DFT results

HfZr₂NbN₄ in R3m, rhombohedral, +1.5% uniaxial strain along [0001]
functional: PBEsol
mean ε_trans: -0.467 %

Sn₇Si₅ in P3m1, trigonal, +2.4% uniaxial strain along [11-20]
functional: PBEsol
mean ε_trans: -0.739 %

Ti2Sn2S7Se in P3m1, -0.8% uniaxial strain along [1-100]
functional: PBE+D3(BJ)
mean ε_trans: 0.184 %

Nb₄C₃Si MAX phase, -1% uniaxial strain along [0001]
functional: r²SCAN
mean ε_trans: 0.315 %

MoWSSe₃ in P3m1, trigonal, +1.5% uniaxial strain along [0001]
functional: rev-vdW-DF2
mean ε_trans: -0.062 %

In₅AlP₆ in P4̄m2, tetragonal, -2.4% uniaxial strain along [001]
functional: PBE
mean ε_trans: 0.832 %

MgCd₃S₄ in R3m, rhombohedral, +2.4% uniaxial strain along [0001]
functional: PBEsol
mean ε_trans: -0.728 %

w-BN, -1.6% uniaxial strain along [11-20]
functional: PBE
mean ε_trans: 0.147 %

Si₅C₃Ge₂ in I4̄m2, tetragonal, +1.2% uniaxial strain along [001]
functional: PBEsol
mean ε_trans: -0.439 %

Ba₂VNbO₆ in P4/mmm, tetragonal, +0.75% uniaxial strain along [001]
functional: PBEsol
mean ε_trans: -0.161 %

MnFe3Pd2Pt2 in P4mm, -2.4% uniaxial strain along [001]
functional: PBE
mean ε_trans: 0.957 %

Ca₂Ni₆P₅ in I4/mmm, tetragonal, -3% uniaxial strain along [001]
functional: PBEsol
mean ε_trans: 0.934 %

Hf₃ZrO₈ in P4̄2m, tetragonal, -2% uniaxial strain along [001]
functional: PBEsol
mean ε_trans: 0.239 %

WMoSe₂Te₂ in P6̄m2, hexagonal, +0.75% uniaxial strain along [1-100]
functional: rVV10
mean ε_trans: -0.163 %

PbSrTi₂O₆ in P4mm, tetragonal, -3% uniaxial strain along [110]
functional: PBEsol
mean ε_trans: 1.201 %

Hg2STe in R3m, -0.75% uniaxial strain along [11-20]
functional: LDA
mean ε_trans: 0.273 %

BaSrMg₄Bi₄ in P3̄m1, trigonal, +2.4% uniaxial strain along [1-100]
functional: PBE
mean ε_trans: -0.570 %

In₂AsSb in P3m1, trigonal, -1.5% uniaxial strain along [0001]
functional: PBE
mean ε_trans: 0.330 %

TaNbCN in P4/mmm, +1.5% uniaxial strain along [001]
functional: r²SCAN
mean ε_trans: -0.257 %

wurtzite GaP in P6₃mc, hexagonal, +1% uniaxial strain along [1-100]
functional: PBEsol
mean ε_trans: -0.213 %

wurtzite ZnO, +1% uniaxial strain along [11-20]
functional: PBE
mean ε_trans: -0.352 %

2H-WSe₂, -1.5% uniaxial strain along [0001]
functional: PBE+D3(BJ)
mean ε_trans: 0.096 %

Hf₂ZrS₆ in P3̄m1, trigonal, +1.5% uniaxial strain along [1-100]
functional: PBE+D3(BJ)
mean ε_trans: -0.253 %

BaCaRe₂H₁₈ in P3̄m1, trigonal, +1.2% uniaxial strain along [0001]
functional: PBE
mean ε_trans: -0.352 %

ZrN in P6₃/mmc, hexagonal, +0.5% uniaxial strain along [0001]
functional: PBEsol
mean ε_trans: -0.106 %

Cu₂FeGeS₄ in I4̄2m, tetragonal, +1.6% uniaxial strain along [001]
functional: PBE
remark: not the ground state
mean ε_trans: -0.556 %

Fe2O3 in R-3c, -1% uniaxial strain along [0001]
functional: PBE
mean ε_trans: 0.375 %

Y₂Sc₃N₅ in R3̄m, rhombohedral, -3% uniaxial strain along [0001]
functional: PBEsol
mean ε_trans: 0.663 %

Sc₃InN₄ in R3̄m, rhombohedral, -4.5% uniaxial strain along [0001]
functional: PBEsol
mean ε_trans: 1.013 %

Cu₂ZnHfSe₄ in I4̄, tetragonal, +1% uniaxial strain along [001]
functional: PBEsol
mean ε_trans: -0.432 %

HfMn₆Sn₆ in P6/mmm, hexagonal, -0.75% uniaxial strain along [0001]
functional: PBEsol
mean ε_trans: 0.139 %

Hf₃V₂S₂Se₈ in P3m1, trigonal, +2.4% uniaxial strain along [1-100]
functional: PBE+D3(BJ)
mean ε_trans: -0.517 %